With GGA-PBEsol, we obtain for a Ba_K center in ScLiK2Cl6 in I4/m (1/10 substitution) a ΔE_sub of -0.56 eV. Calculations on Te substituting for Sb in Al3PAsSb in P3m1 (under +2.4% of biaxial strain in the (0001) plane (on the ordered crystal's own axes), 1 in 4) with TPSS (remark: doubtful) yield a ΔE_sub of 0.11 eV. With HSE, we obtain for P substituting for Te (next to 3 Hg and 1 Mg) in MgHg2STe2 in Cm (1 in 12) (remark: doubtful: it includes the strain energy of another functional's geometry) a ΔE_sub of 1.81 eV. With PET-OMat-S (machine-learned potential), we obtain for a Zr_Y center (14-fold site) in In2RuY6 in P31m (1/18 substitution) a ΔE_sub of 0.06 eV. With r²SCAN-L, we obtain for Ge substituting for As (next to 4 Y and 2 Zr) in Y3ZrAs4 in Cmmm (1 in 16) (remark: doubtful: it includes the strain energy of another functional's geometry) a ΔE_sub of 1.20 eV. With HSE06+D3(BJ), we obtain for a Sb_Ta center (site 2 of 2) in W3Ta2S8Se2 in P1 (1/4 substitution) a ΔE_sub of 5.62 eV. With PET-OMat-S (machine-learned potential), we obtain for a Pd_Ni center in NiZrHf2 in P4/mmm (1/8 substitution) a ΔE_sub of -0.46 eV. With r²SCAN+D3(BJ)-ATM, we obtain for a Nb_Sn center in SnZrSe4 in I-4 (1/5 substitution) a ΔE_sub of -0.42 eV. With GGA-PBEsol, we obtain for a Li_Mg center (next to 1 Ca and 11 Mg) in Mg8Ca in I4/mmm (1/24 substitution) a ΔE_sub of -0.02 eV. Calculations on Sn substituting for Ga in wurtzite GaP in P63mc (1 in 18) with r²SCAN yield a ΔE_sub of 2.13 eV. Calculations on an Ag_Fe center in naquite (FeSi) (1/32 substitution) with r²SCAN+rVV10 yield a ΔE_sub of 1.88 eV. With HSE, we obtain for an Au_Pd center in PdPtSi in Pnma (1/8 substitution) a ΔE_sub of 1.47 eV. Calculations on a Ba_K center in NbHfK2O6 in Fm-3m (1/8 substitution) with HSE yield a ΔE_sub of -5.48 eV. With SevenNet-0 (machine-learned potential), we obtain for a N_O center (site 1 of 2) in NpNa5O6 in C2/m (1/18 substitution) a ΔE_sub of 4.66 eV. Calculations on a Mo_Cr center in CrZrBa2O6 in Fm-3m (1/4 substitution) with r²SCAN+rVV10 yield a ΔE_sub of -2.06 eV. With MACE-MPA-0 (machine-learned potential), we obtain for ruthenium-site erbium in CsCl-type TiRu (substituted fraction x = 1/16) a ΔE_sub of 3.84 eV. Calculations on Pb substituting for Si (site 3 of 4) in SnSi7Ge8 in P-4m2 (1 in 14) with SOGGA (remark: doubtful: it includes the strain energy of another functional's geometry) yield a ΔE_sub of 0.97 eV. With GGA-PBEsol, we obtain for a Pb_Na center in AlNaFr2Cl6 in Fm-3m (1/4 substitution) a ΔE_sub of 3.80 eV. With DFT-LDA, we obtain for a S_As center (site 4 of 4) in Al4GaPAs4 in P1 (1/12 substitution) (remark: doubtful: it includes the strain energy of another functional's geometry) a ΔE_sub of -0.11 eV. Calculations on a Bi_Sc center in Sc4C3 in I-43d (1/16 substitution) with SCAN (remark: doubtful: it includes the strain energy of another functional's geometry) yield a ΔE_sub of 4.48 eV. With vdW-DF2, we obtain for a Ce_Sr center (6-fold site) in palmierite-type V2Sr3O8 (1/6 substitution) (remark: doubtful: it includes the strain energy of another functional's geometry) a ΔE_sub of 0.33 eV. Calculations on an As_P center in MgSr3P in Pm-3m (1/8 substitution) with r²SCAN yield a ΔE_sub of 0.01 eV. With GGA-PBEsol, we obtain for Mo substituting for W in WN2 in Fd-3m (1 in 8) a ΔE_sub of 0.53 eV. With r²SCAN, we obtain for a Ga_Ge center in FeCu2GeSe4 in Fmm2 (1/4 substitution) a ΔE_sub of -0.85 eV.